Cu2BeSiTe4 (space group I-42m), neutral Te vacancy
functional: r2SCAN+rVV10
net moment change per monovacancy (ΔM_vac): 0.00 μ_B

Mg3MnO4 (space group No. 12), neutral vacant oxygen site
functional: r2SCAN+U
net moment change per monovacancy (ΔM_vac): 0.00 μ_B

NdBi2AuO4 (space group P4/mmm), neutral Bi vacancy
functional: r²SCAN
remark: 4f moments left out
net moment change per monovacancy (ΔM_vac): 0.00 μ_B

Li2CoAlO4 (space group No. 12), neutral vacant oxygen site
functional: r2SCAN+rVV10
net moment change per monovacancy (ΔM_vac): 0.00 μ_B

Zn2SiTe4 (space group No. 82), neutral vacant zinc site
functional: r²SCAN
net moment change per monovacancy (ΔM_vac): 2 μ_B

Hg3BeTe4 (space group No. 215), neutral vacant mercury site
functional: r2SCAN+rVV10
net moment change per monovacancy (ΔM_vac): 0.00 μ_B

HfTi2O6 (space group No. 60), neutral vacant oxygen site
functional: r²SCAN
net moment change per monovacancy (ΔM_vac): 0.00 μ_B

ZrTi2N4 (space group No. 62), neutral vacant nitrogen site
functional: r²SCAN
net moment change per monovacancy (ΔM_vac): 0.00 μ_B

Ni2SiO4 (space group Fd-3m), neutral O vacancy
functional: r²SCAN
net moment change per monovacancy (ΔM_vac): 0.00 μ_B

KTP-type KSnO(AsO4), neutral vacant oxygen site
functional: HSE
net moment change per monovacancy (ΔM_vac): 0.00 μ_B

Na3SmCl6 (space group No. 146), neutral vacant samarium site
functional: r²SCAN
remark: 4f moments left out
net moment change per monovacancy (ΔM_vac): 1 μ_B

Ag2ZnSiO4 (space group No. 7), neutral vacant oxygen site
functional: HSE
net moment change per monovacancy (ΔM_vac): 0.00 μ_B

Y3Ag4Zn4 (space group No. 71), neutral vacant yttrium site
functional: r²SCAN
net moment change per monovacancy (ΔM_vac): 0.00 μ_B

Ti2Mn4Al3 (space group No. 164), neutral vacant titanium site
functional: r²SCAN
net moment change per monovacancy (ΔM_vac): 3.73 μ_B

AgZnGaS3 (space group No. 8), neutral vacant silver site
functional: r2SCAN+rVV10
net moment change per monovacancy (ΔM_vac): 0.00 μ_B

Ga3AlN4 (space group No. 115), neutral vacant nitrogen site
functional: r²SCAN
net moment change per monovacancy (ΔM_vac): 1 μ_B

alpha-SrSiO3 (space group C2/c), neutral Si vacancy
functional: r²SCAN
net moment change per monovacancy (ΔM_vac): 2 μ_B

Ba2SiSe4 (space group P21/m), neutral Se vacancy
functional: r²SCAN
net moment change per monovacancy (ΔM_vac): 0.00 μ_B

BiAlTeCl4 (space group No. 82), neutral vacant tellurium site
functional: r2SCAN+rVV10
net moment change per monovacancy (ΔM_vac): 0.00 μ_B

scheelite-type rubidium perrhenate, neutral vacant oxygen site
functional: r2SCAN+rVV10
net moment change per monovacancy (ΔM_vac): 0.00 μ_B

BaCuTe2 (space group No. 129), neutral vacant copper site
functional: r2SCAN+rVV10
net moment change per monovacancy (ΔM_vac): 0.00 μ_B

Fe3Co (space group No. 123), neutral vacant iron site
functional: r²SCAN
net moment change per monovacancy (ΔM_vac): -1.48 μ_B

SrHfN2 (space group No. 129), neutral vacant nitrogen site
functional: r²SCAN
net moment change per monovacancy (ΔM_vac): 0.00 μ_B

alpha-aluminum(III) oxide (space group No. 167), neutral vacant aluminum site
functional: r²SCAN
net moment change per monovacancy (ΔM_vac): 3 μ_B

AgCd2GaSe4 (space group No. 121), neutral vacant selenium site
functional: r2SCAN+rVV10
net moment change per monovacancy (ΔM_vac): 0.00 μ_B

Hf4ZnGa11 (space group P4mm), neutral Hf vacancy
functional: r²SCAN
net moment change per monovacancy (ΔM_vac): 0.00 μ_B

IrCdIn (space group Pmmm), neutral In vacancy
functional: r²SCAN
net moment change per monovacancy (ΔM_vac): 0.00 μ_B

AgIn2AsTe2 (space group I-4m2), neutral Ag vacancy
functional: r2SCAN+rVV10
net moment change per monovacancy (ΔM_vac): 0.00 μ_B

Mn3(BO3)2 (manganese orthoborate) (space group No. 58), neutral vacant manganese site
functional: r2SCAN+U
net moment change per monovacancy (ΔM_vac): 7 μ_B

perovskite cadmium metastannate, neutral vacant oxygen site
functional: r²SCAN
net moment change per monovacancy (ΔM_vac): 0.00 μ_B

pyrochlore praseodymium zirconate, neutral vacant oxygen site
functional: r²SCAN
remark: 4f moments left out
net moment change per monovacancy (ΔM_vac): 0.00 μ_B

AgGaTeS (space group Cc), neutral Ag vacancy
functional: r2SCAN+rVV10
net moment change per monovacancy (ΔM_vac): 0.00 μ_B